First-principles data

With HSE06 on r2SCAN geometries, we obtain for an O atom (bonded to 2 Ga and 1 Zn; 3.32 Å from the defect) at interstitial H (charge +1; as a hydroxyl; nearest metals Ga at 2.5 Å, Zn at 2.6 Å, Ga at 3.2 Å, Zn at 3.3 Å and Ga at 3.3 Å) in a-GaZnO (Ga:Zn = 2:1) (remark: such values missed their lab check; a learned potential made the glass; includes a lasting rearrangement of the glass) a NQCC C_Q for ¹⁷O of 4.25 MHz.

With HSE06-D3(BJ)//r2SCAN+rVV10, we obtain for the reaction SnH2* + F* + H2(g) → SnH3* + HF(g) at a top Sn atom (originally bonded to 6 F) on SnF4(001) facet (1.65 nm² supercell) (remark: not checked against measurements; a state may be metastable) a ligand-uptake reaction energy of 1.00 eV.

With hybrid DFT (HSE06), we obtain for the (N_{O}–C_{O}) defect complex in ordered Hf0.5Zr0.5O2 in Pc (polar orthorhombic phase, Hf and Zr in alternate (001) planes, charge 0, spin 1/2, on the O site with 2 Hf and 2 Zr at a mean 2.19 Å and the O site with 2 Hf and 2 Zr at a mean 2.19 Å, about C1 symmetry, nucleus: Zr with 6 O at 2.01 to 2.77 Å, 1 N at 2.17 Å and 1 C at 2.20 Å, 2.2 Å from the atom with the most spin) (remark: the isotropic part is numerically unsure by about 3 MHz; the isotropic part lacks core polarization) a smallest-magnitude principal value of the ⁹¹Zr hyperfine tensor of 7.41 MHz, a ⁹¹Zr principal hyperfine coupling constant of intermediate magnitude of 9.16 MHz and an A(⁹¹Zr) principal value (largest in magnitude) of 9.40 MHz.

With transition-state theory with Eckart tunneling on ωB97M-V//ωB97X-D3(BJ), we obtain for the gas-phase reaction GeH(NH2)3 + NH3 → Ge(NH2)4 + H2 (remark: this method missed its lab check on rates) a log₁₀ reaction probability per collision (100 °C, high-pressure limit) of -26.7, a log₁₀ reaction probability per collision (200 °C, high-pressure limit) of -22.2, a log₁₀ reaction probability per collision (300 °C, high-pressure limit) of -19.3 and a log₁₀ reaction probability per collision (400 °C, high-pressure limit) of -17.1.

With r2SCAN on r2SCAN+rVV10 geometries, we obtain for the reaction Si-O + CH3OH → Si-OCH3 + H-O of one molecule with one Si-O bond in SiOCN glass (H atomic fraction 11%, model stoichiometry Si40O40N18C10H14) (lowest identified by screening such bonds) (remark: the same calculation in r2SCAN+rVV10 missed its lab check on reaction energies; the glass is a bond-switching model) a ΔrE relative to the infinitely separated molecule and glass, negative if exoergic of -0.54 eV.

With r2SCAN ΔSCF on r2SCAN+rVV10 geometries, we obtain for a surface Ti atom (bonded to 2 F and 4 O, and to O of the adsorbate; 1.5 Å below the adsorbate-free surface's top heavy atom) beside intact adsorbed MeOH on fluorinated anatase TiO2(101), with 5.2 terminal F and 5.2 bridging F per nm² (coverage 0.86 per nm²) (remark: its lab check passed, but had no case like this; less sure for a transition metal in a compound) a Ti 2p3/2 core-level shift with respect to the substrate line of 0.71 eV, an initial-state contribution to the Ti 2p3/2 core-level shift relative to the substrate peak of 0.42 eV and a final-state contribution to the Ti 2p3/2 core-level shift relative to the substrate peak of 0.29 eV.

Calculations on the reaction H2O2 + Si(OH)3(OGa(OH)2(H2O)) → Ga(OH)2(OOH)(H2O) + Si(OH)4 in aqueous solution (1 M undissociated species in pure water, implicit solvent only) with LC-ωPBE-D3(BJ)/SMD//B3LYP-D4 (remark: checked against only a few measurements) yield a reaction free energy at 25 °C of 24.8 kJ/mol.

With RPBE on r2SCAN geometries, we obtain for vacancy-assisted Fe migration in vanadium nitride (VN) in P-6m2 (substituting for V, as a complex with a vacant V site) (remark: the same calculation in r2SCAN missed its lab check) a diffusion activation energy at constant vacancy concentration of 2.13 eV.

With harmonic transition-state theory on optB88-vdW//rev-vdW-DF2, we obtain for the reaction AlH(CH3)2* → AlH(CH3)* + CH3* on Al-terminated RuAl(100) precovered with 6.5 CH3 per nm² (1.07 nm² cell) (remark: the same calculation in rev-vdW-DF2 missed its lab check on clean surfaces' barriers; the layer rearranges into a higher form than its reference, and a lower one may exist) a log10 of the forward rate constant in s⁻¹ at 200 °C of 2.7, a log10 of the forward rate constant in s⁻¹ at 300 °C of 4.6, a log10 of the forward rate constant in s⁻¹ at 400 °C of 5.9, a lg(k_rev/s⁻¹) at 300 °C, site-normalised, unit coverages of 8.0 and a log10 of the reactive uptake coefficient at 300 °C, excluding site blocking by the layer of -5.5.

With DLPNO-CCSD(T)/CBS//B3LYP-D4 plus ωB97M-V/SMD solvation, we obtain for the reaction HOCl + SiH(OH)2(SiH3) → HCl + SiH(OH)2(OSiH3) in aqueous solution (1 M undissociated species in pure water, implicit solvent only) (remark: checked against only a few measurements) a reaction free energy at 25 °C of -468.8 kJ/mol.

Calculations on the cleavage of the Si–N bond by HF in water for the SiF3-N(CH3)2 cluster model of SiCN (3 additional explicit water molecules, 1 M etchant, associative mechanism) with ωB97M-V/C-PCM//B3LYP-D4 (remark: this method missed its lab check; the change with temperature is unreliable; rough, as its top isn't a saddle; ωB97M-V's Si-N barriers are far below those from measured etch rates) yield a log10 of the per-bond transition state theory rate in s⁻¹ at 80 °C in 1 M etchant of 3.6.

Calculations on palladium cluster (n = 4) on a monolayer MoTe2 support (lowest-energy isomer identified, without surface reaction) with HSE06+D3(BJ)//r2SCAN+rVV10 (remark: the same calculation in r2SCAN+rVV10 missed its lab check; rests on an intact structure that is metastable against reacting with the surface) yield an Eb = [n E_adatom/slab − E_cluster/slab − (n − 1) E_slab]/n of 0.10 eV, an Eb = (E_slab + n E_atom − E_cluster/slab)/n of 2.74 eV and an energy required to break up into separate 2- and 2-atom clusters on the surface of 0.95 eV.